Calculated properties

Ruddlesden-Popper Sr$_2$MoO$_4$, at 12 GPa by GGA-PBEsol -> a-axis length 3.801 Å, cell length c 12.50 Å, ρ 6.165 g cm⁻³, mean nearest-neighbour (NN) spacing 2.069 Å, shortest O nearest-neighbour distance 1.900 Å, longest O bond length in the first coordination shell 2.066 Å; vs expt.: Sr2MoO4 (K2MgF4 type, I4/mmm) at ambient pressure: a = 3.92, c = 12.84 Å
PbSn4S5 in I4/mmm, -0.75% biaxial strain in the (001) plane by GGA-PBEsol -> ΔE vs. the undeformed cell 1.506 meV/atom, average in-plane stress (tensile positive) -1.290 GPa